Computed values

Crystal & Space group & System & Functional & Remark & Result \\
\hline
MnNi4Ge & - & (100) film, about 11 Å thick (on the ordered crystal's own axes) & DFT-PBEsol & - & magnetization M 0.6 μB/atom \\
La$_4$AgAl & No. 123 & - & DFT (r2SCAN) & - & E$_f$ -0.2 eV atom⁻¹ \\
nickel metaborate & No. 15 & - & PBEsol+SOC & not the ground state & largest on-site spin moment 1.586 Bohr magnetons; maximum on-site orbital magnetic moment (absolute value) 0.142 Bohr magnetons \\
(110)-oriented IrRhZnSn surface & No. 216 & 6.6 Å film & HSEsol & doubtful: it includes the strain energy of another functional's geometry & γ$_{surf}$ 1.6 J/m2 \\
Ru$_2$Ni$_2$Cu$_3$ & No. 160 & Ag atom occupying a Ru lattice site (AgRu) (next to 6 Cu and 6 Ru), 25% Ag & DFT-PBEsol & - & near-Fermi-level density of states (DOS, window half-width ≈ 0.4 eV) 0.958 states/eV per atom \\
Hf$_2$ZrSnS$_8$ & No. 6 & two-dimensional (2D) nanosheet, 2 layers & HSE06+D3(BJ) & - & electron affinity (EA) 5.5 eV \\
CrCo5 & Amm2 & - & MACE-MPA-0 (machine-learned potential) & - & bulk modulus 209 GPa \\
TiPtSe$_4$ & No. 12 & two-dimensional (2D) nanosheet, 1 layer & HSE06+D3 & - & theoretical minimum direct band gap 1.545 eV \\
CaNi$_2$Ga & No. 194 & - & vdW-DF-cx & - & near-Fermi-level density of states (DOS, window half-width ≈ 0.2 eV) 0.621 states/eV per atom \\
Zn$_7$S$_2$Se$_5$ & No. 8 & neutral missing Se atom (VSe) (site 5 of 5), 42-atom cell & DFT (r2SCAN) & - & average outward breathing displacement of the defect's nearest neighbours -0.334 Å; maximum atomic displacement in the host lattice 0.649 Å \\
SrCaSi & F-43m & (110) surface, 5.2 Å film & hybrid DFT (HSE06) & - & theoretical bandgap energy 0.7 eV \\
Ta3TiC3Si & Cm & neutral C vacancy (next to 4 Ta and 1 Ti), 24-atom cell & OFR2 & - & near-Fermi-level density of states (DOS, window half-width ≈ 0.4 eV) 0.382 states/eV per atom \\